Crystal, Symmetry, System, Theory, ⟨dNN⟩ [Å], Extent of the slab's atomic coordinates along the surface normal [Å], Minimum atomic pair distance r_min [Å]
lanthanum yttrium oxide (La2YO3), "P-3m1, trigonal", "(11-20) surface, thickness t = 10.5 Å", DFT-r2SCAN, 2.334, 9.292, 2.178
intermetallic Ti3Ga(111) surface, "Pm-3m, cubic", thickness t = 13.7 Å, DFT-r2SCAN, 2.780, 11.64, 2.757